HSE06 predicts that V_O with NH added, near the amorphous Al2O3/amorphous InGaZnO4 interface (5.1 Å into the amorphous Al2O3 from interface 1) (remark: one site in one model; the passivant doesn't stay bonded at the defect; this method missed its lab check) has an isotropic HFCC (14N) of the atom with the largest spin population, charge state +1 of 22.8 MHz.